Calculated properties

- Th₃As₄ [Pnma, No. 62], (001) face: r²SCAN surface energy per unit area 0.81 J/m2
- AgGaP2Se6 [P-31c]: HSE06+D3 total magnetic moment per atom 0.00 μB/atom
- Ca3YTe4 [P4/mmm]: linear response in r2SCAN e-ph coupling parameter λ from the r²SCAN meta-GGA 0.30
- 1T-tantalum disulfide: r²SCAN ωp,mid/ωp,max (principal values) 1, solar absorptance of a flat surface 55 %, T_vis (daylight, 10 nm thick film) 58 %, −Re(ε)/Im(ε) at a wavelength of 633 nm 0.16, reflectance (633 nm) 45 %, reflectivity difference ΔR between polarisations at λ = 633 nm 33 points
- Pt₃Ag₂CdH₂ [P4/mmm, No. 123]: GGA-PBEsol heat of formation -0.02 eV per atom
- LiCu₂O₃ [C2/m, No. 12]: r²SCAN K0 121 GPa
- LuHf₃Be₄Ge₃Si [P-6m2, No. 187], (11-21) face: r²SCAN surface energy per unit area 1.92 J/m2
- In3Se2 [R-3m]: r2SCAN+rVV10 total magnetic moment per atom 0.00 μB/atom
- Sc4Zr3O12 [R3]: HSE calculated bandgap energy 5.72 eV
- MgHf₃Pt₃CuSn₃Sb [R3m, No. 160], temperature: 300: Boltzmann equation in PET-MAD, on a structure that the potential relaxed and DFT didn't ratio of coherences' conductivity κC to total lattice thermal conductivity at 300 K (Boltzmann equation, machine-learned force field) 1.33 %, relative contribution of four-phonon processes to the scattering of heat-carrying modes at 300 K, from the Boltzmann transport equation with a machine-learned potential 5.0 %, Λ50 at 300 K (phonon BTE, MLIP) 52.7 nm, κph(300 K) along a from Boltzmann transport with a machine-learned force field 7.09 W m⁻¹ K⁻¹, lattice thermal conductivity along the b axis at 300 K from the Boltzmann transport equation with a machine-learning potential 7.09 W m⁻¹ K⁻¹, lattice contribution to the c-axis thermal conductivity at 300 K from Boltzmann transport theory with a machine learning potential (MLP) 4.03 W m⁻¹ K⁻¹
- InSbS [C2/m]: AMSET without the carriers' screening of phonons (r2SCAN's bands fitted to HSE06's, with spin-orbit coupling) AMSET-calculated mobility at 600 K for a hole concentration of 10¹⁹ cm⁻³ 15 cm2/V·s
- Mg₃NiO₄ [I4/mmm, No. 139]: r2SCAN+U+rVV10 density 4.43 g/cc, ΔE vs. competing phases -5 meV per atom